Calculated properties

Task: estimate the vdW-DF3-opt2 result for LiGeBiTe3 (P3m1) (remark: doubtful).
Answer: electron effective mass 0.21 mₑ

Task: estimate the r2SCAN+rVV10 result for a 2D form of orthorhombic dibismuth tritelluride (Bi2Te3) (Pnma, orthorhombic) (2 layers thick) (remark: doubtful).
Answer: electron effective mass 0.14 mₑ

Q: What does r²SCAN give for monoclinic Ga2Se3S2 (Cm, monoclinic) (remark: doubtful)?
A: The electron effective mass is 0.31 mₑ.

Task: estimate the rev-vdW-DF2 result for Li2CdSiTe4 (I-42m) (remark: doubtful).
Answer: electron effective mass 0.15 mₑ

Task: estimate the GGA-PBEsol result for Be2HgZnTe4 (P3m1).
Answer: electron effective mass 0.11 mₑ

Q: What does SG4 give for trigonal Al6As5N (P31m, trigonal)?
A: The electron effective mass is 0.13 mₑ.

Task: estimate the r2SCAN+D3(BJ) result for RbLiTe (P4/nmm).
Answer: electron effective mass 0.26 mₑ

Task: estimate the mBJ result for Sr2Ga2TaNbO10 (P-1) (remark: doubtful).
Answer: electron effective mass 1.46 mₑ